DFT results

According to PBEsol+DMFT, MgTi$_{2}$Ta (Cmmm) (on the lattice of MgSc2Ta) has a max. long-lived d moment (PM state) of 0.254 μB, a maximum instantaneous local moment of a d shell of 1.711 μB and a quasiparticle mass enhancement of 1.213.
According to PBEsol+DMFT, Ta$_{2}$RuCN$_{2}$ (Pm) has a max. long-lived d moment (PM state) of 0.186 μB, a maximum instantaneous local moment of a d shell of 1.577 μB and a quasiparticle mass enhancement of 1.128.
According to PBEsol+DMFT, NiIr$_{2}$ (P-3m1) has a max. long-lived d moment (PM state) of 0.157 μB, a maximum instantaneous local moment of a d shell of 1.048 μB and a quasiparticle mass enhancement of 1.274.
At the PBEsol+DMFT level, Mg$_{3}$CuS$_{3}$Se (Cm) shows a max. long-lived d moment (PM state) of 0.085 μB, a maximum instantaneous local moment of a d shell of 0.523 μB and a quasiparticle mass enhancement of 1.065.
At the PBEsol+DMFT level, BaVNiP$_{2}$ (I-4m2) (+0.8% biaxial strain in the (110) plane) shows a max. long-lived d moment (PM state) of 0.763 μB, a maximum instantaneous local moment of a d shell of 1.992 μB and a quasiparticle mass enhancement of 1.702.
At the PBEsol+DMFT level, Ca$_{2}$PdNiZn (Imm2) shows a max. long-lived d moment (PM state) of 0.032 μB, a maximum instantaneous local moment of a d shell of 0.862 μB and a quasiparticle mass enhancement of 1.080.
At the PBEsol+DMFT level, CaLaCoGa (F-43m) (remark: not the ground state) shows a max. long-lived d moment (PM state) of 1.622 μB and a maximum instantaneous local moment of a d shell of 1.852 μB.
At the PBEsol+DMFT level, BaNiBr6 (R-3m) shows a max. long-lived d moment (PM state) of 0.044 μB and a maximum instantaneous local moment of a d shell of 1.066 μB.
At the PBEsol+DMFT level, Nb2WMo (Cmm2) shows a max. long-lived d moment (PM state) of 0.077 μB, a maximum instantaneous local moment of a d shell of 1.745 μB and a quasiparticle mass enhancement of 1.077.
According to PBEsol+DMFT, LaMn2AlGaC (P4mm) has a max. long-lived d moment (PM state) of 1.672 μB, a maximum instantaneous local moment of a d shell of 2.525 μB and a quasiparticle mass enhancement of 3.670.
At the PBEsol+DMFT level, Rh$_{2}$Pd$_{3}$ (I4/mmm) shows a max. long-lived d moment (PM state) of 0.292 μB, a maximum instantaneous local moment of a d shell of 1.322 μB and a quasiparticle mass enhancement of 1.302.
At the PBEsol+DMFT level, Sc$_{2}$MnRu$_{3}$Si$_{4}$ (C222) shows a max. long-lived d moment (PM state) of 2.543 μB and a maximum instantaneous local moment of a d shell of 2.945 μB.
At the PBEsol+DMFT level, rhombohedral NaRuF6 (No. 148) (biaxially strained by +1% in the (0001) plane) shows a max. long-lived d moment (PM state) of 2.617 μB and a maximum instantaneous local moment of a d shell of 2.849 μB.
According to PBEsol+DMFT, AgNi$_{5}$ (Cmmm) has a max. long-lived d moment (PM state) of 0.396 μB, a maximum instantaneous local moment of a d shell of 1.030 μB and a quasiparticle mass enhancement of 2.498.
At the PBEsol+DMFT level, VIrSb (F-43m) (at 2.5 GPa) shows a max. long-lived d moment (PM state) of 0.975 μB, a maximum instantaneous local moment of a d shell of 2.110 μB and a quasiparticle mass enhancement of 1.930.
At the PBEsol+DMFT level, LaFeSi3 (I4mm) shows a max. long-lived d moment (PM state) of 0.192 μB, a maximum instantaneous local moment of a d shell of 1.654 μB and a quasiparticle mass enhancement of 1.205.
At the PBEsol+DMFT level, CoPt$_{2}$Sn (P4/mmm) (on the lattice of RhPt2Sn) shows a max. long-lived d moment (PM state) of 1.334 μB, a maximum instantaneous local moment of a d shell of 1.753 μB and a quasiparticle mass enhancement of 3.967.
According to PBEsol+DMFT, Cu3Au-type MnNi$_{3}$ (-1% uniaxial strain along [110]) has a max. long-lived d moment (PM state) of 3.419 μB and a maximum instantaneous local moment of a d shell of 3.605 μB.
According to PBEsol+DMFT, CoPt$_{5}$Cu$_{6}$ (P-62m) has a max. long-lived d moment (PM state) of 1.369 μB, a maximum instantaneous local moment of a d shell of 1.784 μB and a quasiparticle mass enhancement of 2.138.
According to PBEsol+DMFT, MoW$_{3}$ (P2/m) (on the lattice of TiW3) has a max. long-lived d moment (PM state) of 0.027 μB, a maximum instantaneous local moment of a d shell of 1.719 μB and a quasiparticle mass enhancement of 1.025.
At the PBEsol+DMFT level, TaCo$_{2}$Al (Fm-3m) (-2.25% uniaxial strain along [110]) shows a max. long-lived d moment (PM state) of 0.474 μB, a maximum instantaneous local moment of a d shell of 1.451 μB and a quasiparticle mass enhancement of 1.837.
According to PBEsol+DMFT, NbO (Pm-3m) (+2% biaxial strain in the (110) plane) has a max. long-lived d moment (PM state) of 0.141 μB, a maximum instantaneous local moment of a d shell of 1.589 μB and a quasiparticle mass enhancement of 1.144.
At the PBEsol+DMFT level, YTiIr$_{2}$ (P4/mmm) shows a max. long-lived d moment (PM state) of 0.152 μB, a maximum instantaneous local moment of a d shell of 1.534 μB and a quasiparticle mass enhancement of 1.058.
At the PBEsol+DMFT level, Ni$_{3}$V$_{2}$O$_{8}$ (P-1) shows a max. long-lived d moment (PM state) of 1.851 μB and a maximum instantaneous local moment of a d shell of 1.898 μB.
According to PBEsol+DMFT, NbWB (Cmcm) has a max. long-lived d moment (PM state) of 0.070 μB, a maximum instantaneous local moment of a d shell of 1.682 μB and a quasiparticle mass enhancement of 1.034.
According to PBEsol+DMFT, BaCuO2 (Cmcm) has a max. long-lived d moment (PM state) of 0.783 μB and a maximum instantaneous local moment of a d shell of 0.919 μB.
At the PBEsol+DMFT level, VCoSi (F-43m) shows a max. long-lived d moment (PM state) of 0.076 μB and a maximum instantaneous local moment of a d shell of 1.829 μB.
At the PBEsol+DMFT level, 2H-CuAlO$_{2}$ (P6$_{3}$/mmc) (at 4 GPa) shows a max. long-lived d moment (PM state) of 0.000 μB and a maximum instantaneous local moment of a d shell of 0.368 μB.
According to PBEsol+DMFT, NiB (P6$_{3}$/mmc) has a max. long-lived d moment (PM state) of 0.064 μB, a maximum instantaneous local moment of a d shell of 1.043 μB and a quasiparticle mass enhancement of 1.238.
According to PBEsol+DMFT, RuC$_{4}$O$_{4}$ (Ibam) has a max. long-lived d moment (PM state) of 0.000 μB and a maximum instantaneous local moment of a d shell of 1.407 μB.
At the PBEsol+DMFT level, BaAg$_{2}$NbS$_{4}$ (I222) shows a max. long-lived d moment (PM state) of 0.773 μB, a maximum instantaneous local moment of a d shell of 1.730 μB and a quasiparticle mass enhancement of 1.602.
At the PBEsol+DMFT level, CrRh2 (C2/m) shows a max. long-lived d moment (PM state) of 0.841 μB, a maximum instantaneous local moment of a d shell of 2.296 μB and a quasiparticle mass enhancement of 1.522.